Computed values

* bare TiN(100) surface, reaction Ru(EtCp)2 → C14H17Ru* + H* (by C-H scission, on the surface's metal atoms; Ru(EtCp)2 = bis(ethylcyclopentadienyl)ruthenium) at a full inhibitor layer of 2,2,6,6-tetramethyl-3,5-heptanedione (enol) (bound by Hthd → C11H19O2* + ½ H2; 1.7 per nm²), less one molecule per cell,, 1.78 nm² cell, gas at 10 Pa: transition-state theory on optB88-vdW//r2SCAN+rVV10 (remark: not checked against measurements; a higher saddle may lie on the way; no saddle was found; the products lie above the transition state; with estimated vibrations) log10 of the reaction probability per collision (250 °C) -1.4
* bare ruthenium(0001), reaction HfCp2Me2 → C12H15Hf* + H* (by C-H scission; HfCp2Me2 = bis(cyclopentadienyl)dimethylhafnium) at a full inhibitor layer of (dimethylamino)trimethylsilane (bound by SiMe3(NMe2) → SiC5H14N* + ½ H2; 1.9 per nm²), less one molecule per cell,, 1.57 nm² cell, gas at 10 Pa: transition-state theory on optB88-vdW//r2SCAN+rVV10 (remark: not checked against measurements; an unconfirmed saddle; the inhibitors move aside, over an unknown barrier; with estimated vibrations) log10 of the reaction probability per collision (250 °C) 0.0
* aminated monoclinic HfO2(001), with 3.8 bridging NH2 and 3.8 bridging OH per nm², reaction [C6H6N]* + HfCl4 → Cl* + [C6H6N]HfCl3 at a full inhibitor layer of aniline (bound by aniline + NH2* → C6H6N* + NH3; 3.8 per nm²), 1.06 nm² cell, gas at 10 Pa: transition-state theory on r2SCAN+rVV10 (remark: not checked against measurements; no saddle was found; the products lie above the transition state; the slab has a lower form; with estimated vibrations) log10 of the reaction probability per collision (250 °C) -9.3
* bare molybdenum(110), reaction MoO2Cl2 → MoO2Cl* + Cl* at a full inhibitor layer of tris(dimethylamino)(methyl)silane (bound by SiMe(NMe2)3 → SiC5H15N2* + C2H6N*; 1.3 per nm²), less one molecule per cell,, 1.54 nm² cell, gas at 10 Pa: transition-state theory on rev-vdW-DF2//r2SCAN+rVV10 (remark: not checked against measurements; an upper limit; with estimated vibrations) log10 of the reaction probability per collision (400 °C) 0.0
* a-SiO2 with a surface OH coverage of 4.1 per nm², reaction [C4H10O3P]* + Mo(PhEt)2 → [C4H10O3P]Mo(PhEt)* + PhEt (Mo(PhEt)2 = bis(ethylbenzene)molybdenum) at a full inhibitor layer of butylphosphonic acid (bound by BuPO3H2 + OH* → PC4H10O3* + H2O; 3.4 per nm²), less one molecule per cell,, 1.45 nm² cell, gas at 10 Pa: transition-state theory on HSE06-D3(BJ)//r2SCAN+rVV10 (remark: not checked against measurements; no saddle was found; one patch of a glass that a learned potential made; the products lie above the transition state; the slab has a lower form; with estimated vibrations) log10 of the reaction probability per collision (250 °C) -24.1
* bare tungsten(110), reaction MoO2Cl2 → MoO2Cl2* (between the inhibitors) at a full inhibitor layer of butanethiol (bound by BuSH → C4H9S* + ½ H2; 6.1 per nm²), less one molecule per cell,, 1.48 nm² cell, gas at 10 Pa: transition-state theory on rev-vdW-DF2//r2SCAN+rVV10 (remark: not checked against measurements; from a constrained structure, not a true saddle; the inhibitors move aside, over an unknown barrier; the reference layer relaxed to a lower form; the top may be a constrained point on the way into the layer; with estimated vibrations) log10 of the reaction probability per collision (400 °C) -1.9